Task: estimate the SCAN result for the (11-20) surface of Ga2AlAsSb2 (P3m1) (6.4 Å film).
Answer: ionization potential 5.0 eV

Q: What does r²SCAN give for BiCaFZn (P4/nmm)?
A: The E_form is -1.8 eV atom⁻¹.

Task: estimate the PBE+D3(BJ) result for the (0001) surface of Li3Bi (P63/mmc) (12.8 Å film) (remark: doubtful: it includes the strain energy of another functional's geometry).
Answer: E_surf 0.6 J/m²

Q: What does PBE give for B3N2P (Cmc21)?
A: The volume is 8 Å³ per atom.

Task: estimate the PET-OMat-S (machine-learned potential) result for the (11-20) face of AgCo (P-6m2) (5.3 Å film).
Answer: E_surf 1.0 J/m²

Q: What does PBEsol give for a thin film exposing the (10-10) face of BP (about 8 Å thick, with In for the outermost B)?
A: The E_vac − EF is 4.3 eV.

Q: What does HSE06 give for the (110) face of rock-salt PbSe (Fm-3m) (13.2 Å film)?
A: The computed Eg is 1.5 eV.
In the lab, bulk PbSe (NaCl type, Fm-3m) shows a band gap of 0.26 eV (at L).

Task: estimate the PBE+D3(BJ) result for As_S (next to 3 Ga) in ordered In0.5Ga0.5S (P-3m1) (25% As) (remark: doubtful).
Answer: total spin moment ms of the cell 0.172 Bohr magnetons and largest local spin magnetic moment μ_spin 0.035 Bohr magnetons

Task: estimate the PBEsol result for a (0001) film of Mn3Ir (about 8 Å thick, with Mg for the outermost Mn).
Answer: E_vac − EF 4.2 eV

Task: estimate the PBE result for an atomically thin sheet of SeTe3TiW (remark: doubtful).
Answer: E_vac − EF 5.1 eV

Q: What does r2SCAN+rVV10 give for neutral C_i in AlCo2Fe3 (P4/mmm) (24-atom cell)?
A: The DOS within ~0.4 eV of EF is 0.571 states/eV per atom, the DOS spin polarization near EF is -50.04 %, the total spin moment ms of the cell is 43.54 Bohr magnetons and the largest local spin magnetic moment μ_spin is 2.901 Bohr magnetons.

Q: What does PET-OMat-S (machine-learned potential) give for the (100) face of CoCuGe2 (Pmn21) (7.0 Å film)?
A: The E_surf is 1.3 J/m².

Task: estimate the mBJ result for C substituting for N (site 2 of 3) in ScAl5N6 (R32) (8.33% C).
Answer: total spin moment ms of the cell 1 Bohr magnetons and largest local spin magnetic moment μ_spin 0.350 Bohr magnetons

Task: estimate the PBEsol result for ordered AlAs0.125P0.375Sb0.5 (R3m).
Answer: mh* (harmonic average over directions) 0.219 mₑ and Al2AsSb–Al2PSb mixing energy (R3m endmembers as reference) 1.025 meV per atom

Q: What does optB86b-vdW give for an atomically thin sheet of Bi2Te3 (R-3m) (2 layers)?
A: The ionization potential is 5.1 eV.
Experimentally, Bi2Te3 (R-3m) has an ionisation energy of 5.3 eV (photoemission threshold).

Q: What does r²SCAN give for the (010) face of PtSi2Ti (Pmc21) (4.7 Å film) (remark: doubtful: it includes the strain energy of another functional's geometry)?
A: The E_surf is 1.3 J/m².